Calculations on CrCuO2 [C2/m] (+2.4% uniaxial deformation along [001]) with r2SCAN (remark: doubtful: the k-points may have missed a band edge, or a crossing of bands) yield a directionally averaged hole effective mass (harmonic mean) of 2.265 m₀.

With rev-vdW-DF2, we obtain for PtSe4Zr [P-3m1] a formation energy of -0.87 eV/atom.

Calculations on TlSbTe2 [R-3m] with TPSS (remark: doubtful: it includes the strain energy of another functional's geometry) yield a formation energy of -0.22 eV/atom.

Calculations on CdTe with SCAN (remark: doubtful: it includes the strain energy of another functional's geometry) yield a ΔE relative to the B1 phase of -171.1 meV/atom.

Calculations on GaLiP2Sr [I-4m2] with WC (remark: without LO-TO splitting) yield a highest-frequency Γ mode without LO–TO splitting of 438 cm⁻¹.

Calculations on AsKO2 [R-3m] with PBEsol (remark: doubtful) yield a directionally averaged hole effective mass (harmonic mean) of 2.241 m₀.

Calculations on ordered Ge0.25Si0.75 [Cm] (-0.75% uniaxial deformation along [100]) with Tersoff (force field) yield a volume per atom of 20.6 Å^3/atom.

Calculations on antifluorite Br6K2Pt (sheared by +2.4% between the [110] and [001] axes) with PBE (remark: doubtful) yield a directionally averaged hole effective mass (harmonic mean) of 1.223 m₀.

With PW91, we obtain for a 2D sheet of PbSe a lowest zone-center optical phonon frequency (negative if imaginary) of 34.80 cm⁻¹.

Calculations on LuO3Sc [P3m1] with PBE yield an electron effective mass m* of 1.02 m₀.

Calculations on NdIr3B2 [P6/mmm] (-1.2% uniaxial strain along [11-20]) with MACE-MPA-0 (machine-learned potential) yield a strain energy per atom of 2.075 meV/atom and a stress along the uniaxial loading direction (positive for tension) of -4.050 GPa.

With PET-OMAD-S (machine-learned potential), we obtain for ordered Ga0.5Al0.5P0.5As0.5 [R3m] ((11-20)-plane biaxial strain: -0.5%) a strain energy per atom of 0.465 meV/atom and a mean biaxial stress (tension positive) of -0.722 GPa.